First-principles data

Cd2SnO4 (space group Pbam) | DD-RSH-CAM with spin-orbit coupling | computed minimum direct energy gap less the fundamental gap with the dielectric-dependent range-separated hybrid DD-RSH-CAM: 0.06 eV